Simulation summary

[DFT (PBEsol)] A15 V₃Ge, Si at the vanadium position (Si_{V}), substituted fraction x = 1/24: substitution energy E_sub = -0.1 eV
[PET-OMat-S (machine-learned potential)] Hf₄NiAl (space group I422), Ga at the Al position (GaAl), substituted fraction x = 1/4: substitution energy E_sub = -0.4 eV
[optPBE-vdW] rock-salt ThC, P at the C position (PC), substituted fraction x = 1/16: substitution energy E_sub = -1.8 eV
[HSE06 hybrid DFT] MgCd₃SeTe₃ (space group Amm2), Cl at the Se position (ClSe), substituted fraction x = 1/4 (remark: doubtful: it includes the strain energy of another functional's geometry): substitution energy E_sub = 0.9 eV
[r2SCAN-L] Pd₆Ge₂As (space group P31m), Pb at the Ge position (PbGe), substituted fraction x = 1/12 (remark: doubtful: it includes the strain energy of another functional's geometry): substitution energy E_sub = 0.7 eV
[DFT (PBEsol)] Ca₂SnO₄ (space group Pbam), vanadium at the Sn position, substituted fraction x = 1/4: substitution energy E_sub = -1.6 eV
[r2SCAN meta-GGA] In2Ge2O7 (space group Fd-3m), Mn substituting for Ge, 1 in 8: substitution energy E_sub = -0.6 eV
[HSE06 hybrid DFT] corundum-type Ti₂O₃, Al at the Ti position (AlTi), substituted fraction x = 1/16 (remark: doubtful: a missing or small moment may come from starting with too little spin, or none): substitution energy E_sub = 0.9 eV
[r2SCAN meta-GGA] Hf₃ZrO (space group R3̄m), Ti at the Zr position (TiZr), substituted fraction x = 1/7: substitution energy E_sub = 0.1 eV
[HSE06 hybrid DFT] W2MoVSe8 (space group Pmm2), Sb substituting for W (site 2 of 2), 1 in 4 (remark: doubtful: it includes the strain energy of another functional's geometry): substitution energy E_sub = 4.9 eV
[BEEF-vdW] AgZn₇Ga₄ (space group P3̄m1), Li at the Ag position (LiAg), substituted fraction x = 1/4 (remark: doubtful: it includes the strain energy of another functional's geometry): substitution energy E_sub = -0.5 eV
[rVV10] Sn₂Ge₂Se₃Te (space group Pm), Bi at the Te position (BiTe) (3-fold site), substituted fraction x = 1/4: substitution energy E_sub = 1.2 eV
[r2SCAN meta-GGA] Lu3Au3Sb4 (space group I-43d), Hf substituting for Lu, 1 in 12 (remark: doubtful): substitution energy E_sub = 2.0 eV
[DFT-LDA] CaPd12Sn3 (space group P4/mmm), Ga substituting for Sn (site 2 of 2), 1 in 6 (remark: doubtful: it includes the strain energy of another functional's geometry): substitution energy E_sub = 0.4 eV
[PET-OMat-S (machine-learned potential)] CdSnP₂ chalcopyrite, Pt at the Sn position (PtSn), substituted fraction x = 1/8: substitution energy E_sub = 0.9 eV
[DFT (PBEsol)] Ti₂NbAl₉ (space group C2/m), Ga at the Al position (GaAl) (site 2 of 5), substituted fraction x = 1/27: substitution energy E_sub = 0.0 eV
[DFT (PBEsol)] Ta₂MoGa (space group P4/mmm), Sn at the Ga position (SnGa), substituted fraction x = 1/8: substitution energy E_sub = 0.9 eV
[HSE06 hybrid DFT] vacancy-ordered double perovskite Rb₂TiBr₆, In at the Ti position (InTi), substituted fraction x = 1/4 (remark: doubtful: it includes the strain energy of another functional's geometry): substitution energy E_sub = 4.2 eV
[WC] Hf₃Co₃Ga (space group Cmcm), Si at the Ga position (SiGa), substituted fraction x = 1/6 (remark: doubtful: it includes the strain energy of another functional's geometry): substitution energy E_sub = -0.6 eV
[HSE06 hybrid DFT] Ge4SiC (space group I-4m2), Al substituting for Ge (next to 2 C and 2 Ge), 1 in 20: substitution energy E_sub = -0.6 eV
[PET-MAD-S 1.6 (machine-learned potential)] Cd₃Hg₅Se₈ (space group Pm), Zn at the Cd position (ZnCd) (site 1 of 3), substituted fraction x = 1/6: substitution energy E_sub = -0.1 eV
[HSE06 hybrid DFT] Sb₄Te₃ (space group R3̄m), Cd at the Sb position (CdSb) (3-fold site), substituted fraction x = 1/16 (remark: doubtful: it includes the strain energy of another functional's geometry): substitution energy E_sub = 0.6 eV
[BEEF-vdW] Na₂TiGeO₅ (space group P4/nmm), Sb at the Ge position (SbGe), substituted fraction x = 1/4 (remark: doubtful: it includes the strain energy of another functional's geometry): substitution energy E_sub = 2.6 eV
[r2SCAN+D3(BJ)] La₂Pd₆B (space group R3̄m), Al at the B position (AlB), substituted fraction x = 1/4: substitution energy E_sub = -1.1 eV